First-principles data

Compound; Space group; Case; Functional; Remark; net spin moment [μB per atom]
D019 WCo3; P63/mmc; -3% biaxial strain in the (0001) plane, other dimensions held; PBEsol+SOC; -; 0.2
Mg3VSe4; P-43m, #215; -; DFT-r2SCAN; -; 0.4
MnTe (manganese telluride); Cmc2_1, #36; under biaxial strain of +1.2% in the (100) plane; DD-RSH-CAM; -; 0.0
NiFe2Re; P4/mmm, #123; at a pressure of 2.5 GPa; AM05; doubtful: it relaxed to a cell whose proportions differ from the given one's by over 8%; 0.3
In3Co4Ge; Pmmm, #47; -; PBEsol+SOC; -; 0.2
Sn2CoCr3; P4mm, #99; -; N12; -; 0.6
CuCo3N; Pm-3m, #221; -; DFT (LDA); -; 0.7
Zn2Fe2OS3; C222, #21; -; DFT-HSE06; -; 0.0